DFT results

HSE06 hybrid DFT predicts that HfO2 in the monoclinic P21/c phase with cation-site fractions of 6.25% La and 3.12% Si and a compensating O-site vacancy fraction of 1.56% (stress-free, Hf29La2SiO63 SQS supercell, one configuration) (remark: not checked against measurements) has an average high-frequency dielectric constant ε∞ of 4.17. HSE06 hybrid DFT predicts that ZrO2:Sc,Ta (12.5 and 12.5 cat%, respectively) in the monoclinic P21/c phase (stress-free, Zr24Sc4Ta4O64 SQS supercell, one configuration) (remark: not checked against measurements) has an average high-frequency dielectric constant ε∞ of 4.54. DFT (PBEsol) predicts that Y-doped tetragonal (P42/nmc) Hf0.5Zr0.5O2 with Y on 12.5% of cation sites and compensating vacancies on 3.12% of O sites (εxx = εyy = 0% referred to the polar phase's (001) plane, this phase's own lowest-energy orientation, one SQS realization, Hf14Zr14Y4O62) (remark: not checked against measurements; the tetragonal cell is distorted, and is tetragonal only on average) has an average high-frequency dielectric constant ε∞ of 5.16. r²SCAN+rVV10 predicts that La-doped tetragonal (P42/nmc) Hf0.5Zr0.5O2 with La on 12.5% of cation sites and compensating vacancies on 3.12% of O sites (stress-free, Hf14Zr14La4O62 SQS supercell, one configuration) (remark: not checked against measurements; the tetragonal cell is distorted, and is tetragonal only on average) has an average high-frequency dielectric constant ε∞ of 4.85.